Relaxed structures from a DFT study of interstitial C near the interface of SiO2 on 4H-SiC(11-20)

They can include metastable forms and reference structures, such as a clean host or a free molecule. Learned potentials proposed many of the starting structures, and made any amorphous part.

A periodic cell (C81H4O57Si106, net moment 2 μB), relaxed in r2SCAN:
248
Lattice="10.6618 0 0 0 10.0772 0 0.455 0.5969 26.1351" pbc="T T T"
C 8.121 2.139 0.491
Si 2.832 0.183 0.572
C 2.844 2.107 0.557
C 4.575 7.103 0.643
Si 6.365 7.648 0.642
C 6.448 9.543 0.582
Si 8.143 0.236 0.679
Si 1.042 2.672 0.731
Si 6.349 2.75 0.741
Si 4.591 5.215 0.696
C 10.071 7.252 0.717
C 1.105 9.542 0.662
C 0.955 4.567 0.751
C 6.356 4.621 0.792
Si 9.94 5.383 0.761
Si 1.196 7.701 0.866
Si 0.151 0.203 2.11
Si 5.48 0.176 2.126
Si 9.04 2.756 2.104
C 3.708 9.647 2.146
C 0.14 2.089 2.213
C 5.48 2.064 2.231
Si 3.716 2.697 2.158
C 3.701 4.582 2.216
C 9.045 4.648 2.247
C 7.288 7.132 2.203
Si 3.739 7.744 2.23
Si 9.066 7.799 2.212
C 9.043 9.687 2.191
Si 1.931 5.204 2.263
Si 7.265 5.249 2.287
C 2 7.072 2.36
C 1.054 9.64 3.614
Si 2.835 0.199 3.693
Si 8.159 0.213 3.725
C 2.811 2.094 3.719
C 8.148 2.106 3.685
Si 1.029 2.738 3.742
Si 6.396 7.754 3.748
C 6.407 9.635 3.682
Si 6.371 2.708 3.754
C 1.034 4.609 3.791
C 6.36 4.599 3.793
Si 4.59 5.234 3.76
Si 9.919 5.238 3.792
C 4.62 7.129 3.762
C 9.925 7.14 3.772
Si 1.042 7.755 3.814
Si 0.125 0.299 5.061
Si 5.536 0.183 5.238
C 0.11 2.154 5.241
C 3.793 9.635 5.21
C 5.497 2.08 5.289
Si 3.723 2.732 5.263
Si 9.006 2.727 5.258
C 3.702 4.613 5.297
C 9.006 4.593 5.309
Si 1.916 5.212 5.336
Si 7.241 5.231 5.327
C 7.257 7.129 5.303
Si 3.708 7.749 5.308
Si 9.042 7.74 5.317
C 9.058 9.645 5.29
C 1.906 7.133 5.376
C 1.292 10.02 6.351
Si 2.999 0.286 6.732
Si 8.151 0.182 6.85
C 2.877 2.147 6.818
C 8.143 2.074 6.826
Si 1.032 2.627 6.839
Si 6.362 2.69 6.849
C 4.582 7.111 6.844
Si 6.36 7.736 6.845
C 6.369 9.625 6.823
C 1.019 4.546 6.879
C 6.354 4.581 6.862
Si 4.58 5.215 6.856
Si 9.879 5.154 6.867
C 9.847 7.023 6.87
Si 0.976 7.511 6.974
C 0.762 9.242 7.35
C 3.655 9.616 8.349
C 10.785 2.013 8.416
C 5.475 2.056 8.397
Si 3.71 2.701 8.387
Si 9.008 2.666 8.398
C 9.007 4.547 8.412
C 3.706 4.569 8.405
Si 1.921 5.14 8.443
Si 7.232 5.196 8.408
C 7.221 7.091 8.398
Si 3.675 7.714 8.379
Si 8.99 7.706 8.412
Si 5.46 10.239 8.384
C 1.931 7.004 8.479
C 8.913 9.601 8.454
Si 10.661 10.211 8.63
C 8.107 2.05 9.948
C 2.784 2.05 9.906
Si 4.573 5.203 9.947
Si 9.903 5.186 9.942
C 4.568 7.097 9.919
C 9.903 7.086 9.945
Si 6.339 7.717 9.936
Si 2.764 10.236 9.925
Si 1.002 2.659 9.973
Si 6.336 2.678 9.956
C 1.011 4.537 9.974
C 6.347 4.567 9.951
Si 1.019 7.699 9.984
C 6.295 9.605 9.951
Si 8.057 10.234 9.977
C 0.991 9.598 10.077
C 5.428 2.054 11.5
C 10.756 2.06 11.547
Si 3.653 2.667 11.452
Si 8.987 2.676 11.49
C 3.681 4.549 11.48
C 9.019 4.565 11.48
Si 1.913 5.187 11.51
Si 7.241 5.195 11.485
C 1.909 7.079 11.508
C 7.257 7.092 11.464
Si 3.68 7.701 11.454
Si 9.028 7.721 11.489
C 3.645 9.591 11.475
C 8.976 9.607 11.502
Si 5.406 10.239 11.486
Si 10.757 10.24 11.577
C 2.717 2.021 12.934
C 4.626 7.024 12.926
C 8.065 2.034 13.024
C 6.36 4.558 13.041
Si 4.578 5.147 13.027
Si 9.932 5.216 12.999
C 9.932 7.1 13.035
Si 6.361 7.727 12.977
C 6.277 9.618 13.018
Si 2.74 10.218 13.02
Si 8.056 10.213 13.033
Si 0.999 2.709 13.096
Si 6.311 2.675 13.062
C 1.062 4.604 13.083
Si 1.052 7.726 13.057
C 0.976 9.602 13.096
Si 3.834 7.666 14.428
Si 3.547 2.58 14.461
Si 8.954 2.718 14.472
C 9.017 4.597 14.507
Si 7.267 5.287 14.52
C 7.239 7.147 14.523
C 3.699 9.508 14.509
C 8.961 9.545 14.517
C 5.335 2.026 14.592
C 10.7 2.022 14.625
C 3.705 4.484 14.612
Si 1.971 5.31 14.634
C 2.054 7.19 14.571
Si 8.997 7.689 14.561
Si 5.423 10.208 14.612
Si 10.673 10.202 14.585
H 8.463 9.911 15.422
H 2.844 2.068 15.652
O 4.737 7.248 15.764
O 3.023 9.474 15.828
O 5.446 2.681 15.906
O 0.938 5.04 15.861
O 6.416 4.992 15.883
Si 9.992 5.299 15.948
O 9.677 6.909 15.885
O 0.525 9.447 15.942
O 6.176 9.451 15.867
O 8.424 2.328 15.993
O 0.314 2.426 16.03
Si 4.966 4.274 16.011
Si 6.275 7.803 15.995
Si 1.757 8.391 15.997
Si 9.655 2.793 16.974
O 9.572 4.413 17.253
O 4.332 4.619 17.443
O 6.933 7.464 17.443
O 1.65 7.571 17.373
O 9.655 2.04 18.366
Si 7.167 8.116 18.921
Si 4.549 4.281 18.999
Si 1.729 7.784 18.968
O 8.61 8.869 18.965
O 5.861 9.053 19.146
O 3.309 8.029 19.222
O 3.995 2.814 19.296
O 6.122 4.318 19.349
O 0.635 8.92 19.359
O 3.718 10.427 19.616
Si 9.301 2.094 19.938
O 3.753 5.325 19.915
O 1.396 6.472 19.864
Si 4.411 9.017 19.854
Si 9.834 9.198 20
Si 3.298 1.736 20.243
O 1.705 1.978 20.239
O 7.75 2.434 20.177
O 7.202 7.08 20.154
O 9.678 0.643 20.492
Si 6.87 3.694 20.645
O 10.162 3.194 20.743
Si 2.467 5.698 20.813
Si 0.991 2.966 21.302
O 7.746 4.856 21.326
O 1.752 4.386 21.402
O 9.72 8.366 21.372
O 4.604 8.638 21.412
Si 7.177 6.339 21.591
O 5.782 3.265 21.736
O 3.712 1.773 21.803
O 3.019 6.606 22.042
O 5.656 6.336 22.155
Si 4.419 7.357 22.383
Si 5 2.211 22.654
O 8.1 6.997 22.744
O 1.024 2.288 22.782
Si 8.989 8.343 22.805
O 5.921 0.936 22.954
O 8.012 9.588 23.108
Si 7.214 0.679 23.89
O 8.098 2.045 23.895
O 4.443 7.888 23.903
O 10.138 8.267 23.947
O 4.549 2.904 24.029
O 10.062 3.795 24.022
Si 0.876 3.147 24.14
O 2.242 4.038 24.315
O 7.611 4.582 24.413
Si 8.663 3.322 24.716
Si 3.657 3.691 25.101
O 6.503 10.489 25.35
O 7.471 7.441 25.447
Si 3.99 8.366 25.363
Si 10.333 8.994 25.367
O 1.019 9.948 25.431
O 3.906 10.006 25.44
O 4.34 5.119 25.507
Si 7.789 5.816 25.482
O 9.196 10.145 25.498
O 0.778 2.471 25.612
H 6.033 2.906 25.714
O 9.398 5.673 25.66
O 2.506 7.752 25.696
H 1.934 5.568 26.017

A periodic cell (C81H4O57Si106, charge -1, net moment 1 μB), relaxed in r2SCAN:
248
Lattice="10.6618 0 0 0 10.0772 0 0.455 0.5969 26.1351" pbc="T T T"
C 8.134 2.142 0.485
Si 2.84 0.181 0.602
C 2.855 2.104 0.569
C 4.591 7.103 0.628
C 10.091 7.247 0.643
Si 6.38 7.648 0.633
C 6.456 9.546 0.582
Si 8.158 0.241 0.666
Si 4.607 5.213 0.703
C 1.121 9.541 0.719
Si 1.053 2.663 0.76
Si 6.361 2.75 0.75
C 0.971 4.558 0.754
C 6.371 4.621 0.795
Si 9.957 5.377 0.753
Si 1.212 7.693 0.837
Si 5.482 0.177 2.139
Si 9.053 2.764 2.109
Si 9.09 7.797 2.127
Si 0.162 0.196 2.196
C 0.152 2.082 2.244
C 5.494 2.066 2.237
Si 3.731 2.695 2.175
C 3.722 4.579 2.223
C 9.066 4.648 2.24
C 7.317 7.134 2.176
Si 3.764 7.736 2.223
C 3.71 9.641 2.171
C 9.049 9.689 2.172
Si 1.948 5.191 2.27
Si 7.289 5.248 2.293
C 2.029 7.06 2.314
C 9.958 7.137 3.623
Si 2.839 0.188 3.735
Si 8.148 0.256 3.698
C 2.827 2.082 3.725
C 8.157 2.128 3.673
C 4.687 7.122 3.729
Si 6.437 7.756 3.734
C 1.064 9.625 3.737
C 6.393 9.642 3.693
Si 1.043 2.709 3.784
Si 6.385 2.719 3.768
C 1.051 4.593 3.795
C 6.394 4.606 3.808
Si 4.623 5.224 3.775
Si 9.941 5.238 3.8
Si 1.086 7.732 3.776
Si 9.044 7.855 5.085
C 9.018 9.717 5.221
Si 0.166 0.193 5.283
Si 5.507 0.184 5.271
C 0.16 2.072 5.302
C 5.503 2.077 5.3
Si 3.724 2.706 5.284
Si 9.042 2.692 5.273
C 3.722 4.589 5.304
C 9.058 4.565 5.326
Si 1.938 5.217 5.332
C 2.069 7.11 5.251
C 7.315 7.138 5.297
Si 3.798 7.739 5.266
C 3.738 9.634 5.274
Si 7.306 5.236 5.355
C 10.231 7.425 6.312
Si 2.855 0.206 6.829
C 8.146 2.044 6.833
C 2.84 2.083 6.824
C 4.618 7.108 6.837
Si 1.231 7.82 6.75
C 6.37 9.612 6.832
C 1.095 9.688 6.831
Si 8.146 10.226 6.824
Si 1.046 2.672 6.852
Si 6.377 2.691 6.856
C 1.038 4.545 6.852
C 6.376 4.584 6.868
Si 4.598 5.212 6.856
Si 6.401 7.722 6.867
Si 9.866 5.035 6.989
C 9.67 6.704 7.369
C 10.789 2.032 8.4
C 5.469 2.062 8.397
Si 8.991 2.607 8.432
Si 3.691 2.698 8.378
C 3.68 4.586 8.394
Si 1.878 5.218 8.385
Si 7.239 5.185 8.429
C 1.903 7.118 8.367
Si 3.697 7.721 8.379
C 3.697 9.613 8.381
C 9.012 9.563 8.388
Si 5.472 10.24 8.386
Si 10.801 10.212 8.382
C 8.958 4.43 8.504
C 7.138 7.085 8.486
Si 8.902 7.665 8.598
C 2.779 2.05 9.905
Si 0.997 2.678 9.946
C 1.01 4.57 9.947
Si 4.553 5.192 9.947
C 4.525 7.084 9.943
Si 0.982 7.706 9.928
C 0.998 9.6 9.942
C 6.319 9.598 9.949
Si 2.779 10.23 9.919
Si 8.104 10.201 9.946
C 8.093 2 9.969
Si 6.331 2.668 9.961
C 6.327 4.556 9.971
Si 9.885 5.181 9.95
Si 6.284 7.712 9.983
C 9.874 7.08 10.082
Si 3.642 2.666 11.448
C 5.416 2.051 11.507
C 10.751 2.063 11.521
Si 8.976 2.667 11.489
C 3.66 4.547 11.485
C 9.003 4.554 11.506
Si 1.893 5.196 11.491
Si 7.225 5.188 11.498
C 1.879 7.089 11.481
C 7.234 7.087 11.501
Si 3.648 7.698 11.458
C 3.647 9.59 11.475
C 8.98 9.598 11.501
Si 5.414 10.238 11.479
Si 10.757 10.237 11.485
Si 9.01 7.714 11.57
C 2.704 2.019 12.932
C 4.605 7.02 12.933
C 8.052 2.03 13.033
Si 4.559 5.143 13.027
Si 9.909 5.211 13.017
Si 1.029 7.724 13.037
Si 6.34 7.721 12.995
C 0.965 9.603 13.034
C 6.271 9.614 13.021
Si 2.731 10.217 13.005
Si 8.05 10.212 13.023
Si 0.986 2.709 13.073
Si 6.298 2.673 13.065
C 1.044 4.605 13.076
C 6.341 4.554 13.059
C 9.914 7.093 13.103
Si 3.817 7.664 14.426
Si 3.529 2.577 14.457
Si 8.94 2.714 14.477
C 8.997 4.593 14.532
Si 7.246 5.284 14.535
C 7.219 7.146 14.547
C 3.685 9.507 14.502
C 8.948 9.546 14.514
Si 10.661 10.201 14.534
C 5.317 2.024 14.594
C 10.688 2.021 14.604
C 3.683 4.481 14.616
Si 1.95 5.31 14.622
C 2.037 7.191 14.558
Si 8.98 7.689 14.604
Si 5.411 10.207 14.606
H 8.465 9.945 15.413
H 2.832 2.062 15.651
O 4.71 7.25 15.773
O 3.019 9.469 15.83
O 5.432 2.681 15.909
O 6.393 4.994 15.902
O 0.92 5.053 15.858
O 9.637 6.906 15.945
O 0.522 9.449 15.893
O 6.153 9.453 15.872
O 8.43 2.312 16.008
O 0.321 2.417 16.013
Si 4.944 4.272 16.009
Si 9.973 5.3 15.965
Si 6.248 7.805 16.001
Si 1.748 8.392 15.976
Si 9.673 2.781 16.969
O 9.582 4.396 17.27
O 4.308 4.613 17.446
O 1.634 7.586 17.364
O 6.9 7.474 17.458
O 9.695 2.031 18.367
Si 7.156 8.144 18.919
O 8.604 8.893 18.946
Si 4.543 4.281 18.998
Si 1.728 7.8 18.955
O 5.856 9.094 19.146
O 3.315 8.028 19.203
O 4.04 2.794 19.295
O 0.637 8.943 19.345
O 6.114 4.354 19.353
O 3.669 10.422 19.63
Si 4.402 9.029 19.846
Si 9.309 2.105 19.93
O 3.722 5.299 19.921
O 1.393 6.499 19.868
Si 9.83 9.214 19.982
O 7.757 2.465 20.139
O 1.719 2.033 20.243
O 7.197 7.119 20.16
Si 3.305 1.75 20.251
O 9.669 0.653 20.494
Si 6.877 3.717 20.634
O 10.158 3.199 20.755
Si 2.454 5.716 20.822
Si 0.988 2.99 21.321
O 7.757 4.881 21.308
O 9.715 8.367 21.341
O 1.714 4.427 21.432
O 4.606 8.644 21.4
Si 7.188 6.361 21.589
O 5.806 3.273 21.736
O 3.73 1.789 21.805
O 3.028 6.622 22.04
O 5.666 6.349 22.152
Si 4.43 7.372 22.382
Si 5.02 2.224 22.659
O 8.12 7.01 22.738
O 1.036 2.293 22.79
Si 9.003 8.363 22.786
O 5.934 0.944 22.951
O 8.014 9.598 23.084
Si 7.228 0.684 23.891
O 8.106 2.053 23.888
O 4.468 7.919 23.892
O 10.18 8.324 23.897
O 4.566 2.914 24.03
O 10.073 3.789 24.018
Si 0.888 3.147 24.158
O 2.259 4.031 24.318
O 7.62 4.585 24.406
Si 8.672 3.327 24.722
Si 3.67 3.686 25.116
Si 10.35 9.016 25.344
O 6.51 10.492 25.345
O 7.488 7.438 25.434
Si 4.009 8.379 25.36
O 4.352 5.116 25.512
Si 7.801 5.813 25.486
O 1.007 10 25.484
O 3.917 10.019 25.458
O 9.182 10.141 25.469
O 0.784 2.481 25.629
O 2.515 7.775 25.649
H 6.045 2.908 25.722
O 9.41 5.655 25.653
H 1.957 5.549 26.021

A periodic cell (C81H4O57Si106), relaxed in r2SCAN:
248
Lattice="10.6618 0 0 0 10.0772 0 0.455 0.5969 26.1351" pbc="T T T"
C 8.119 2.095 0.501
Si 2.828 0.134 0.583
C 2.841 2.058 0.566
C 4.573 7.056 0.637
Si 6.363 7.605 0.639
C 6.442 9.501 0.585
Si 8.14 0.193 0.687
Si 1.036 2.615 0.747
Si 6.347 2.707 0.749
Si 4.589 5.168 0.699
C 10.069 7.204 0.712
C 1.105 9.491 0.689
C 0.949 4.51 0.754
C 6.354 4.578 0.795
Si 9.938 5.334 0.762
Si 1.196 7.646 0.854
Si 0.147 0.147 2.145
Si 5.475 0.132 2.133
Si 9.037 2.712 2.115
C 0.134 2.03 2.235
C 5.48 2.02 2.239
Si 3.715 2.649 2.165
C 3.701 4.53 2.219
C 9.043 4.603 2.247
C 7.29 7.091 2.199
Si 3.738 7.688 2.225
Si 9.068 7.752 2.208
C 3.704 9.595 2.155
C 9.036 9.64 2.202
Si 1.927 5.139 2.264
Si 7.266 5.207 2.288
C 2.001 7.008 2.337
Si 2.831 0.147 3.699
Si 8.156 0.18 3.737
C 2.81 2.039 3.722
C 8.149 2.072 3.703
C 4.632 7.077 3.75
Si 6.397 7.715 3.742
C 1.057 9.581 3.656
C 6.394 9.599 3.694
Si 1.026 2.659 3.768
Si 6.367 2.669 3.766
C 1.026 4.526 3.789
C 6.366 4.558 3.796
Si 4.593 5.179 3.763
Si 9.923 5.194 3.789
C 9.931 7.098 3.762
Si 1.062 7.68 3.802
Si 0.159 0.18 5.151
Si 5.51 0.152 5.249
C 3.756 9.59 5.225
C 0.133 2.047 5.312
C 5.483 2.045 5.303
Si 3.703 2.668 5.275
Si 9.02 2.687 5.279
C 3.712 4.542 5.304
C 9.024 4.564 5.313
Si 1.932 5.147 5.309
Si 7.25 5.203 5.323
C 1.952 6.996 5.301
C 7.262 7.102 5.296
Si 3.706 7.688 5.282
Si 9.04 7.719 5.298
C 9.046 9.623 5.3
C 1.26 9.481 6.412
Si 2.905 0.189 6.743
Si 8.132 0.195 6.85
C 2.804 2.059 6.83
C 8.135 2.085 6.841
Si 4.582 5.202 6.846
Si 9.905 5.198 6.847
C 4.591 7.099 6.832
C 9.899 7.078 6.825
Si 1.038 7.66 6.841
Si 6.366 7.731 6.834
C 6.357 9.621 6.825
Si 1.011 2.658 6.873
Si 6.352 2.692 6.85
C 1.024 4.55 6.868
C 6.358 4.581 6.861
C 0.588 9.346 7.604
C 5.459 2.073 8.397
Si 3.682 2.695 8.38
Si 8.978 2.744 8.407
C 3.695 4.574 8.39
C 9.006 4.615 8.398
Si 1.922 5.204 8.405
Si 7.234 5.238 8.396
C 1.94 7.085 8.401
C 7.247 7.129 8.383
Si 3.69 7.726 8.364
Si 9.04 7.758 8.379
C 3.651 9.627 8.36
Si 5.446 10.256 8.378
C 10.753 2.149 8.472
C 8.89 9.656 8.458
Si 10.58 0.339 8.771
C 2.773 2.093 9.915
C 6.347 4.604 9.941
Si 4.571 5.227 9.932
Si 9.907 5.248 9.93
C 4.578 7.121 9.906
C 9.914 7.143 9.925
Si 6.351 7.748 9.919
Si 1.021 7.766 9.922
Si 2.768 10.281 9.936
C 8.095 2.099 9.954
Si 6.322 2.717 9.953
Si 1.005 2.752 10
C 1.024 4.622 9.965
C 6.286 9.637 9.95
Si 8.036 10.281 9.982
C 0.999 9.668 10.101
Si 3.686 7.742 11.438
C 5.425 2.096 11.5
Si 3.651 2.713 11.454
Si 8.983 2.731 11.493
C 3.682 4.594 11.475
C 9.023 4.617 11.469
Si 7.243 5.239 11.475
Si 1.919 5.255 11.499
C 1.911 7.143 11.475
C 7.266 7.136 11.452
Si 9.037 7.771 11.472
C 3.65 9.634 11.476
C 8.978 9.661 11.499
Si 5.406 10.28 11.486
C 10.754 2.121 11.558
Si 10.76 10.299 11.598
C 2.717 2.067 12.936
C 4.632 7.069 12.914
C 8.066 2.082 13.025
C 6.364 4.603 13.033
Si 4.583 5.192 13.019
Si 9.936 5.268 12.989
C 9.937 7.15 13.021
Si 1.058 7.776 13.037
Si 6.367 7.77 12.966
C 6.282 9.662 13.015
Si 2.744 10.264 13.021
Si 8.059 10.261 13.033
Si 6.312 2.721 13.059
Si 1.003 2.765 13.104
C 1.068 4.66 13.073
C 0.98 9.652 13.104
Si 3.84 7.71 14.416
Si 3.551 2.626 14.461
Si 8.957 2.767 14.473
C 9.022 4.645 14.499
Si 7.271 5.333 14.512
C 7.245 7.192 14.513
C 3.704 9.552 14.506
C 8.966 9.593 14.516
C 5.338 2.069 14.588
C 10.704 2.071 14.631
C 3.71 4.53 14.608
Si 1.976 5.36 14.625
C 2.058 7.237 14.555
Si 9.003 7.736 14.55
Si 10.678 10.249 14.594
Si 5.429 10.251 14.61
H 8.464 9.952 15.422
H 2.85 2.115 15.655
O 4.74 7.289 15.752
O 3.027 9.515 15.824
O 5.453 2.725 15.901
O 6.419 5.038 15.876
O 0.943 5.085 15.851
Si 9.998 5.346 15.94
O 9.685 6.956 15.874
O 0.53 9.487 15.948
O 6.181 9.492 15.864
O 8.425 2.38 15.993
O 0.316 2.472 16.037
Si 4.972 4.317 16.008
Si 6.278 7.843 15.986
Si 1.764 8.431 15.989
Si 9.655 2.843 16.977
O 9.576 4.464 17.248
O 4.341 4.641 17.447
O 6.933 7.495 17.433
O 1.667 7.595 17.358
O 9.652 2.085 18.366
Si 7.17 8.128 18.918
Si 4.554 4.255 18.994
Si 1.746 7.769 18.957
O 8.618 8.871 18.964
O 3.331 7.99 19.22
O 5.865 9.067 19.155
O 4.022 2.771 19.254
O 6.124 4.295 19.351
O 0.651 8.902 19.36
O 3.671 10.395 19.609
O 1.406 6.447 19.838
Si 9.306 2.095 19.94
O 3.745 5.265 19.934
Si 4.409 9.007 19.853
Si 9.848 9.191 19.995
O 7.204 7.076 20.137
Si 3.299 1.726 20.222
O 1.713 2.01 20.226
O 7.752 2.412 20.19
O 9.706 0.642 20.47
Si 6.872 3.677 20.65
O 10.158 3.188 20.763
Si 2.461 5.682 20.813
Si 0.991 2.964 21.313
O 7.75 4.847 21.312
O 1.727 4.394 21.434
O 9.727 8.365 21.369
O 4.604 8.637 21.413
Si 7.18 6.33 21.573
O 3.725 1.762 21.778
O 5.793 3.252 21.752
O 3.018 6.606 22.026
O 5.657 6.327 22.132
Si 4.422 7.347 22.372
Si 5.003 2.187 22.651
O 8.106 6.978 22.727
O 1.032 2.26 22.781
Si 8.993 8.324 22.8
O 5.919 0.908 22.953
O 8.008 9.56 23.109
Si 7.207 0.646 23.893
O 8.095 2.008 23.904
O 4.452 7.861 23.898
O 10.141 8.242 23.943
O 4.541 2.859 24.031
O 10.062 3.748 24.031
Si 0.876 3.102 24.151
O 2.239 3.995 24.328
O 7.609 4.54 24.414
Si 8.661 3.282 24.726
Si 3.653 3.643 25.109
O 7.471 7.397 25.445
Si 3.989 8.324 25.36
Si 10.327 8.954 25.373
O 3.901 9.964 25.447
O 6.497 10.451 25.354
O 4.337 5.071 25.512
Si 7.786 5.773 25.484
O 1.008 9.914 25.459
O 9.187 10.101 25.505
O 0.776 2.421 25.621
H 6.03 2.862 25.722
O 9.395 5.626 25.661
O 2.501 7.711 25.676
H 1.93 5.505 26.019

A periodic cell (C81H4O57Si106, charge -2), relaxed in r2SCAN:
248
Lattice="10.6618 0 0 0 10.0772 0 0.455 0.5969 26.1351" pbc="T T T"
C 8.099 2.122 0.495
Si 2.807 0.152 0.597
C 2.821 2.082 0.57
C 4.562 7.076 0.649
C 1.074 9.524 0.637
C 6.423 9.523 0.583
Si 8.118 0.213 0.685
Si 4.574 5.189 0.721
C 10.056 7.236 0.713
Si 6.352 7.627 0.656
Si 1.02 2.655 0.755
Si 6.326 2.728 0.764
C 0.94 4.547 0.757
C 6.341 4.599 0.808
Si 9.927 5.366 0.778
Si 1.182 7.682 0.875
Si 5.442 0.148 2.142
Si 0.126 0.182 2.092
Si 9.021 2.745 2.125
C 5.458 2.04 2.243
C 0.113 2.068 2.221
Si 3.69 2.664 2.188
C 3.685 4.549 2.23
C 7.283 7.114 2.205
Si 3.723 7.715 2.249
Si 9.059 7.789 2.226
C 3.678 9.618 2.162
C 9.011 9.675 2.183
C 9.035 4.637 2.257
Si 1.916 5.18 2.284
Si 7.255 5.232 2.308
C 1.985 7.045 2.354
C 1.02 9.623 3.551
Si 2.791 0.151 3.748
Si 8.104 0.21 3.721
C 2.786 2.051 3.731
C 8.124 2.106 3.694
C 6.362 9.619 3.677
Si 1.006 2.694 3.773
Si 6.345 2.686 3.78
C 1.022 4.566 3.797
C 6.355 4.576 3.807
Si 4.579 5.191 3.786
Si 9.921 5.236 3.808
C 4.627 7.085 3.756
C 9.927 7.136 3.774
Si 1.054 7.749 3.849
Si 6.386 7.738 3.757
Si 10.715 0.235 5.036
C 8.963 9.659 5.25
Si 5.491 0.147 5.271
C 5.473 2.046 5.31
C 10.751 2.101 5.276
Si 3.677 2.642 5.304
Si 9.005 2.729 5.279
C 3.705 4.529 5.317
C 9.018 4.611 5.329
Si 1.936 5.177 5.337
Si 7.246 5.228 5.337
C 1.968 7.031 5.333
C 7.264 7.121 5.303
Si 3.714 7.711 5.303
Si 9.048 7.77 5.317
C 3.758 9.588 5.263
C 1.137 9.521 6.096
Si 8.144 0.197 6.841
C 2.768 2.011 6.834
C 8.133 2.091 6.839
C 4.602 7.083 6.844
Si 6.365 7.735 6.844
C 6.378 9.62 6.831
Si 2.729 10.167 6.83
Si 0.994 2.64 6.866
Si 6.35 2.683 6.856
C 1.025 4.548 6.875
C 6.361 4.576 6.868
Si 4.582 5.19 6.856
Si 9.929 5.245 6.864
C 9.932 7.147 6.855
Si 1.07 7.811 6.873
C 1.126 9.531 7.584
C 5.464 2.048 8.4
Si 3.669 2.643 8.367
Si 8.997 2.724 8.403
C 3.703 4.531 8.394
C 9.017 4.608 8.399
Si 1.933 5.182 8.415
Si 7.246 5.227 8.399
C 1.959 7.035 8.429
C 7.258 7.118 8.39
Si 3.705 7.71 8.386
Si 9.044 7.763 8.39
C 3.748 9.585 8.394
C 8.956 9.65 8.434
Si 5.483 10.224 8.387
C 10.746 2.107 8.463
Si 10.702 0.233 8.653
C 2.774 2.046 9.915
Si 6.332 2.688 9.944
C 6.359 4.577 9.946
Si 4.58 5.193 9.927
Si 9.92 5.226 9.928
C 4.601 7.082 9.925
C 9.925 7.121 9.936
Si 1.042 7.748 9.923
Si 6.365 7.732 9.924
Si 2.77 10.222 9.905
C 8.106 2.081 9.954
Si 1.002 2.7 9.979
C 1.027 4.577 9.973
C 6.342 9.619 9.965
Si 8.092 10.259 9.961
C 0.995 9.632 10.132
Si 3.653 2.67 11.44
Si 3.699 7.713 11.437
C 5.433 2.067 11.502
Si 8.995 2.701 11.483
C 3.69 4.555 11.477
C 9.032 4.59 11.475
Si 1.927 5.22 11.491
Si 7.254 5.213 11.471
C 1.925 7.107 11.49
C 7.282 7.109 11.463
Si 9.053 7.749 11.471
C 3.669 9.601 11.483
C 8.997 9.634 11.509
Si 5.426 10.248 11.476
C 10.76 2.088 11.566
Si 10.777 10.262 11.595
C 2.725 2.033 12.938
C 4.644 7.036 12.924
C 8.072 2.053 13.027
C 6.372 4.573 13.037
Si 4.59 5.16 13.009
Si 9.947 5.239 12.984
C 9.951 7.121 13.03
Si 1.072 7.749 13.035
Si 6.378 7.743 12.963
C 6.296 9.633 13.023
Si 2.759 10.228 13.014
Si 8.074 10.231 13.025
Si 1.009 2.731 13.094
Si 6.319 2.69 13.051
C 1.077 4.628 13.079
C 0.995 9.622 13.124
Si 3.85 7.68 14.416
Si 3.557 2.595 14.452
Si 8.964 2.737 14.465
C 9.031 4.617 14.502
Si 7.278 5.304 14.508
C 7.256 7.164 14.519
Si 9.015 7.709 14.546
C 3.717 9.522 14.511
C 8.978 9.565 14.52
C 5.345 2.041 14.589
C 10.709 2.042 14.633
C 3.716 4.5 14.607
Si 1.982 5.329 14.619
C 2.069 7.207 14.566
Si 5.44 10.222 14.603
Si 10.692 10.219 14.594
H 8.473 9.924 15.423
H 2.864 2.093 15.656
O 4.749 7.264 15.764
O 3.036 9.49 15.832
O 5.465 2.7 15.906
O 6.428 5.014 15.88
O 0.952 5.059 15.857
Si 10.006 5.32 15.933
O 9.69 6.93 15.884
O 6.189 9.468 15.871
O 0.321 2.444 16.047
O 8.429 2.357 15.994
Si 4.979 4.291 15.994
Si 6.287 7.819 15.979
Si 1.769 8.409 15.982
O 0.536 9.467 15.964
Si 9.658 2.824 16.969
O 9.586 4.443 17.252
O 4.348 4.625 17.438
O 6.931 7.479 17.441
O 1.666 7.584 17.365
O 9.638 2.074 18.369
Si 7.161 8.122 18.915
Si 4.551 4.272 18.987
Si 1.731 7.781 18.955
O 8.604 8.877 18.973
O 3.31 8.021 19.236
O 5.858 9.062 19.159
O 3.992 2.804 19.282
O 6.121 4.298 19.353
O 0.634 8.911 19.361
O 3.699 10.422 19.618
O 1.397 6.462 19.845
Si 9.3 2.103 19.939
O 3.753 5.309 19.911
Si 4.406 9.019 19.863
Si 9.834 9.199 20.002
O 7.192 7.075 20.139
Si 3.293 1.738 20.242
O 1.701 1.989 20.241
O 7.747 2.425 20.204
O 9.693 0.65 20.479
O 10.16 3.201 20.749
Si 6.861 3.687 20.66
Si 2.467 5.697 20.802
Si 0.987 2.969 21.313
O 7.736 4.859 21.323
O 1.746 4.391 21.399
O 9.717 8.373 21.373
O 4.596 8.646 21.421
Si 7.163 6.342 21.582
O 5.769 3.268 21.748
O 3.712 1.773 21.797
O 3.011 6.614 22.025
O 5.64 6.339 22.138
Si 4.408 7.362 22.392
Si 4.991 2.208 22.669
O 8.085 7.004 22.724
O 1.018 2.288 22.785
Si 8.977 8.346 22.807
O 5.916 0.934 22.948
O 7.999 9.594 23.087
Si 7.205 0.674 23.9
O 8.08 2.043 23.895
O 4.429 7.88 23.908
O 10.118 8.255 23.944
O 4.527 2.891 24.036
O 10.044 3.774 24.02
Si 0.862 3.138 24.158
O 2.233 4.021 24.316
O 7.599 4.574 24.417
Si 8.647 3.312 24.741
Si 3.639 3.668 25.13
O 6.484 10.464 25.341
O 7.456 7.418 25.449
Si 3.977 8.346 25.385
Si 10.316 8.98 25.375
O 1.003 9.93 25.395
O 4.328 5.095 25.518
Si 7.773 5.795 25.508
O 3.894 9.986 25.453
O 9.172 10.13 25.49
O 0.76 2.46 25.619
H 6.014 2.894 25.728
O 9.384 5.646 25.671
O 2.487 7.737 25.688
H 1.922 5.551 26.028
